compound; system; functional; remark; difference of the Hf 4f binding energy from that of gaseous HfF4 (the solid's counted from the Fermi level, and the gas's from the vacuum level) [eV]
TiN(001)/a-HfO2/TiN(001) MIM structure; "Hf atom (bonded to 5 O at 2.01 to 2.43 Å and 2 N at 2.12 to 2.50 Å; bonded to the added N; 2.6 Å into the amorphous HfO2 from the electrode's outer plane) at interstitial N (2.2 Å into the amorphous HfO2 from the electrode's outer plane) in a stack"; r²SCAN ΔSCF; "atoms' shifts narrowly missed their lab check; one small model of the interface; the stack has a lower, rebuilt form; includes a wider rearrangement of the stack; the oxide's binding energies are probably too high"; -8.75
monoclinic HfO2(010) between Pt(111) electrodes; "Hf atom (bonded to 7 O at 2.08 to 2.22 Å; 1.9 Å from the defect's centre; 5.1 Å into the monoclinic HfO2(010) from the electrode's outer plane) at an O vacancy (4.1 Å into the monoclinic HfO2(010) from the electrode's outer plane) in a stack"; r²SCAN ΔSCF; "atoms' shifts narrowly missed their lab check; one small model of the interface; atoms move off their sites; the defect has rebonded away from its first site; the oxide's binding energies are probably too high"; -8.51